Calculated properties

Task: estimate the r²SCAN+rVV10 result for the band of the O-H stretch of weakly hydrogen-bonded OH bonded to Hf and Si (one mode per cell) at the reacting site after the step Hf-O-H* + TiCl4 → Hf-O-TiCl3* + HCl (earlier: HfCl4 binds at O-H and loses Cl as HCl, then H2O replaces the grafted group's Cl with OH, releasing HCl (three times)) on (101) surface of α-cristobalite SiO2 with 4.9 Q³ silanols/nm² (1.6 nm² supercell) (remark: not checked against measurements; the product may have lower forms).
Answer: out-of-plane IR intensity per cell 0.1 km/mol

Q: What does HSE06-D3//r²SCAN+rVV10 give for F2 on aminated monoclinic-phase HfO2(001), 3.8 μ₂-NH2 and 3.8 μ₂-OH per nm² (coverage 0.95 × 10¹⁴ cm⁻², molecular state) (remark: not checked against measurements; the surface is metastable, as it has a lower form; at best metastable, as a reacted form is lower in r2SCAN+rVV10)?
A: The ΔE_ads (negative means binding) is -0.01 eV.